r2SCAN+rVV10 run on boron oxide (B₂O₃) in Cmcm, no. 63 finished: hole self-trapping energy = 0.69 eV, depth of the self-trapped hole's level = 2.04 eV
DFT-r2SCAN run on Al₂GdLaO₆ in R32, no. 155 (remark: the magnetic order is undecided) finished: net moment = 0.70 μB per atom
DFT-r2SCAN run on Hf₂TlS₄ in P2/c, no. 13 finished: energy of formation = -1.56 eV per atom
r2SCAN+U run on Ni₂MgO₃ in P4/mmm, no. 123, neutral Ni vacancy, μ_Ni at the Ni-rich limit finished: defect formation energy = 3.73 eV
DFT-r2SCAN run on AlWCo₂ in Fm3̄m, no. 225 finished: volume = 12.6 Å³ per atom
DFT-r2SCAN run on NbCaBO in Cmcm, no. 63 finished: energy of formation = -1.74 eV per atom
DFT-r2SCAN run on Cr₃In₂O₁₂ in R3̄, no. 148 finished: bulk modulus = 21 GPa
DFT-PBEsol run on Ta5Tl2Te2 in I4/mmm finished: shear modulus = 28 GPa, Young's modulus = 72 GPa